First-principles data

| Compound | Space group | Method | Calculated VBM–CBM gap [eV] |
|---|---|---|---|
| BaZnPF | P4/nmm | DFT-HSE06 | 1.23 |